Simulation summary

compound & symmetry & functional & E_form [eV/atom] \\
\hline
Sc2MoO5 & P63/mmc & r2SCAN & -2.98 \\
AcBi₂KNa₂Se₆ & C2/m & r2SCAN+rVV10 & -1.25 \\
Co₉Nb₆Sb₈ & F4̄3m & r2SCAN & -0.27 \\
BaYAuTe3 & Cmcm & r2SCAN+rVV10 & -1.45 \\